Simulation summary

| compound | symmetry | case | method | remark | result |
|---|---|---|---|---|---|
| diamond cubic silicon | Fd-3m | B_Si–Pt_Si, charge state -1 | r2SCAN | such values missed their lab check; one k-point can split like atoms by about 0.3 eV; the frozen core may make Si's shifts 10 to 20% too large | initial-state Si 2p core-level binding-energy shift relative to the perfect crystal, averaged over 2 atoms 4.5 Å from the defect center -0.30 eV; initial-state Si 2p core-level binding energy shift relative to the pristine crystal for an atom 4.6 Å from the defect center -0.52 eV; initial-state Si 2p core-level binding energy shift relative to the pristine crystal for an atom 5.2 Å from the defect center -0.41 eV |
| an adlayer of NO on Si-terminated PtSi(011) (axes b < a < c) | - | 1.58 nm² cell | rev-vdW-DF2 | - | work function of the adsorbate-covered surface at 5.1 per nm² 6.54 eV; average QTAIM (Bader) charge per adsorbate at 5.1 nm⁻² -1.71 e |